| Compound | Symmetry | Method | Electrons per atom (filled shells, La 5d) | Band centre from the Fermi level (filled shells, La 5d) [eV] | Electrons per atom (filled shells, La 4f) | Band centre from the Fermi level (filled shells, La 4f) [eV] | Electrons per atom (filled shells, Ag 4d) | Band centre from the Fermi level (filled shells, Ag 4d) [eV] |
|---|---|---|---|---|---|---|---|---|
| La2MgAg3In4 | P-4m2, tetragonal | DFT (r2SCAN) | 2.1 | -1.73 | 0.1 | -1.18 | 9.7 | -5.07 |